With HSE06 hybrid DFT, we obtain for Ga at the Si position adjacent to interstitial C (Ga_Si–C_i) in 4H-silicon carbide [P63mc] (most favourable atomic arrangement for each defect charge) (remark: its two charges lie on unlike sites or axes; not checked against measurements) a (0/+) donor level above the valence band of 1.54 eV, a pressure coefficient of the (+1/0) charge transition level with respect to the valence band edge of 0 meV/GPa and a pressure coefficient of the energy separation from the (+1/0) level up to the CBM of 3 meV/GPa. With HSE06 hybrid DFT, we obtain for Si on Al's site in α-Al2O3 [R-3c] (net spin 1 μB at charge -2 and 0 μB at charge -3) a (3−/2−) triple acceptor level above the valence band of 7.85 eV and a (3−/2−) triple acceptor level below the conduction band of 0.27 eV. Calculations on In at the Hf position adjacent to Lu at the Hf position (In_Hf–Lu_Hf) in monoclinic hafnium oxide [P21/c] (μ_tot(q = -1) = 1 μB, μ_tot(q = -2) = 0 μB, q = -1 in a metastable atomic configuration) with r2SCAN meta-GGA (remark: one charge is never the lowest (negative U); the pair isn't bound at some charges; depends on the cell's size; this method missed its lab check) yield a (2−/−) double acceptor level above the valence band of 0.26 eV and a (2−/−) double acceptor level below the conduction band of 4.33 eV. Calculations on N at the O position (N_O) in rhombohedral lanthanum aluminate (μ_tot(q = +3) = 0 μB, μ_tot(q = +2) = 1 μB, q = +3 in a metastable atomic configuration) with HISS (remark: one charge is never the lowest (negative U); this method missed its lab check) yield a (2+/3+) triple donor level above the valence band of 1.13 eV and a (2+/3+) triple donor level below the conduction band of 5.03 eV.